First-principles data

- Al₂Se₄Te(110) surface [I4/m], half a plane of Te termination above Se, from the bulk band edges: r2SCAN+rVV10 valence band maximum below the vacuum level 5.35 eV
- IrLa₂O₅(121) surface [I4/m], O termination above O and LaIrO, from the bulk band edges: hybrid DFT (HSE06) valence band maximum below the vacuum level 5.08 eV